Simulation summary

crystal	space group	case	method	remark	result
monoclinic hafnium oxide	P21/c, no. 14	Sn_Hf-W_Hf complex, charge +1, spin 1/2, about C1 symmetry, nucleus: O with 1 W at 1.97 Å and 2 Hf at 2.10 to 2.17 Å, 1.97 Å from the atom with the most spin	DD-PBE0 on HSE06 geometries	-	isotropic hyperfine parameter a for ¹⁷O 0.27 MHz; ¹⁷O dipolar hyperfine coupling T (A∥ = a_iso + 2T) -5.66 MHz; electric quadrupole interaction constant eQV_zz/h of O-17 -2.93 MHz; Voronoi spin population of the atom 0.037 electrons
monoclinic zirconia	P21/c, no. 14	Nb_Zr-Sc_Zr complex, charge +1, spin 1/2, about C1 symmetry, nucleus: O with 2 Zr at 2.05 Å and 1 Sc at 2.14 Å, 2.7 Å from the atom with the most spin	PBEsol on HSE06 geometries	a lower, rearranged state exists	isotropic hyperfine parameter a for ¹⁷O -5.77 MHz; ¹⁷O dipolar hyperfine coupling T (A∥ = a_iso + 2T) -13.7 MHz; electric quadrupole interaction constant eQV_zz/h of O-17 1.23 MHz; Voronoi spin population of the atom 0.089 electrons
cubic yttrium oxide	-	Ge_Y-Zr_Y complex, charge +1, spin 1/2, on the Y site with 6 O at a mean 2.28 Å and the Y site with 6 O at a mean 2.28 Å, about C1 symmetry, nucleus: O with 1 Ge at 1.85 Å and 3 Y at 2.34 to 2.52 Å, 1.85 Å from the atom with the most spin	HSE06	this charge is never the stable one	isotropic hyperfine parameter a for ¹⁷O -49.5 MHz; ¹⁷O dipolar hyperfine coupling T (A∥ = a_iso + 2T) -13.2 MHz; electric quadrupole interaction constant eQV_zz/h of O-17 -5.37 MHz; nuclear quadrupole coupling asymmetry η 0.09; Voronoi spin population of the atom 0.081 electrons; spin-up minus spin-down s occupation in the atom's PAW sphere 0.006 electrons
alpha-quartz SiO2	P3221	Al on Si's site next to interstitial Li, charge -1, spin 1/2, about C1 symmetry, nucleus: O with 2 Si at 1.60 to 1.63 Å, 3.34 Å from the atom with the most spin	HSE06	this charge is never the stable one	isotropic hyperfine parameter a for ¹⁷O -98.7 MHz; ¹⁷O dipolar hyperfine coupling T (A∥ = a_iso + 2T) -4.60 MHz; electric quadrupole interaction constant eQV_zz/h of O-17 -5.89 MHz; nuclear quadrupole coupling asymmetry η 0.05; Voronoi spin population of the atom 0.064 electrons; spin-up minus spin-down s occupation in the atom's PAW sphere 0.010 electrons
HfZrO4	Pc	Al on Zr's site next to C on O's site, polar orthorhombic phase, Hf and Zr in alternate (001) planes, charge 0, spin 1/2, on the O site with 1 Hf and 2 Zr at a mean 2.11 Å, about C1 symmetry, nucleus: O with 2 Hf at 2.03 to 2.14 Å and 1 Zr at 2.09 Å, 2.73 Å from the atom with the most spin	HSE06	-	isotropic hyperfine parameter a for ¹⁷O -10.5 MHz; ¹⁷O dipolar hyperfine coupling T (A∥ = a_iso + 2T) -4.09 MHz; electric quadrupole interaction constant eQV_zz/h of O-17 1.47 MHz; nuclear quadrupole coupling asymmetry η 0.30; Voronoi spin population of the atom 0.027 electrons; spin-up minus spin-down s occupation in the atom's PAW sphere 0.001 electrons
wurtzite zinc oxide	P63mc, no. 186	Na_Zn-Na_Zn complex, charge -1, spin 1/2, about Cs symmetry, nucleus: O with 3 Zn at 1.92 to 1.93 Å and 1 Na at 2.19 Å, 3.3 Å from the atom with the most spin	r²SCAN on HSE06 geometries	in a test radical the isotropic part was over 25% off the all-electron value	isotropic hyperfine parameter a for ¹⁷O -5.48 MHz; ¹⁷O dipolar hyperfine coupling T (A∥ = a_iso + 2T) -6.80 MHz
tetragonal hafnium silicate (HfSiO4)	I41/amd, no. 141	B_Si-Ti_Hf complex, charge 0, spin 1/2, about Cs symmetry, nucleus: O with 1 Si at 1.64 Å, 1 Ti at 2.02 Å and 1 Hf at 2.31 Å, 2.84 Å from the atom with the most spin, mean of 2 alike	PBEsol on HSE06 geometries	a lower, rearranged state exists	isotropic hyperfine parameter a for ¹⁷O -2.49 MHz; ¹⁷O dipolar hyperfine coupling T (A∥ = a_iso + 2T) -4.51 MHz; electric quadrupole interaction constant eQV_zz/h of O-17 -2.94 MHz; Voronoi spin population of the atom 0.028 electrons
rutile titanium dioxide	P42/mnm, no. 136	Al_Ti-H_i complex, charge -1, spin 1/2, about C1 symmetry, nucleus: O with 3 Ti at 1.88 to 2.03 Å, 2.03 Å from the atom with the most spin	PBEsol on HSE06 geometries	-	isotropic hyperfine parameter a for ¹⁷O 3.62 MHz; ¹⁷O dipolar hyperfine coupling T (A∥ = a_iso + 2T) -1.72 MHz; electric quadrupole interaction constant eQV_zz/h of O-17 0.99 MHz; Voronoi spin population of the atom 0.011 electrons
sapphire (alumina)	-	C_Al-V_Al complex, charge +3, spin 5/2, about C1 symmetry, nucleus: O with 3 Al at 1.86 to 1.94 Å, 8.9 Å from the atom with the most spin, mean of 2 alike	r²SCAN on HSE06 geometries	in a test radical the isotropic part was over 25% off the all-electron value	isotropic hyperfine parameter a for ¹⁷O -17.3 MHz; ¹⁷O dipolar hyperfine coupling T (A∥ = a_iso + 2T) -21.5 MHz
monoclinic gallium oxide	-	Mo_Ga defect, charge +2, spin 1/2, on the Ga site with 6 O at a mean 2.00 Å, about Cs symmetry, nucleus: O with 2 Ga at 1.89 to 2.07 Å and 1 Mo at 1.91 Å, 1.91 Å from the atom with the most spin, mean of 2 alike	PBEsol on HSE06 geometries	-	isotropic hyperfine parameter a for ¹⁷O 2.84 MHz; ¹⁷O dipolar hyperfine coupling T (A∥ = a_iso + 2T) -7.69 MHz; electric quadrupole interaction constant eQV_zz/h of O-17 -2.03 MHz; Voronoi spin population of the atom 0.048 electrons
bixbyite indium oxide	Ia-3, no. 206	Se_O defect, charge +1, spin 1/2, about C1 symmetry, nucleus: O with 4 In at 2.13 to 2.27 Å, 3.19 Å from the atom with the most spin	PBEsol on HSE06 geometries	this charge is never the stable one	isotropic hyperfine parameter a for ¹⁷O -21.8 MHz; ¹⁷O dipolar hyperfine coupling T (A∥ = a_iso + 2T) -9.90 MHz; electric quadrupole interaction constant eQV_zz/h of O-17 -2.11 MHz; Voronoi spin population of the atom 0.065 electrons
hexagonal germanium dioxide	-	F_O-V_O complex, charge 0, spin 1/2, about C1 symmetry, nucleus: O with 2 Ge at 1.73 to 1.78 Å, 1.78 Å from the atom with the most spin, the lower in isotropic coupling's size of 2 such	DD-PBE0 on HSE06 geometries	this charge is never the stable one	isotropic hyperfine parameter a for ¹⁷O -28.6 MHz; ¹⁷O dipolar hyperfine coupling T (A∥ = a_iso + 2T) -8.06 MHz; electric quadrupole interaction constant eQV_zz/h of O-17 -7.45 MHz; Voronoi spin population of the atom 0.044 electrons
zircon (ZrSiO4)	-	F_O-Y_Zr complex, charge +1, spin 1/2, about C1 symmetry, nucleus: O with 1 Si at 1.66 Å and 2 Zr at 2.23 to 2.28 Å, 2.44 Å from the atom with the most spin	r²SCAN on HSE06 geometries	in a test radical the isotropic part was over 25% off the all-electron value	isotropic hyperfine parameter a for ¹⁷O -46.2 MHz; ¹⁷O dipolar hyperfine coupling T (A∥ = a_iso + 2T) -44.7 MHz
periclase (magnesium oxide)	-	Cu_Mg defect, charge 0, spin 1/2, about D4h symmetry, nucleus: O with 1 Cu at 2.03 Å and 5 Mg at 2.11 to 2.17 Å, 2.03 Å from the atom with the most spin, mean of 2 alike	DD-PBE0 on HSE06 geometries	-	isotropic hyperfine parameter a for ¹⁷O -36.9 MHz; ¹⁷O dipolar hyperfine coupling T (A∥ = a_iso + 2T) -11.2 MHz; electric quadrupole interaction constant eQV_zz/h of O-17 -2.51 MHz; Voronoi spin population of the atom 0.059 electrons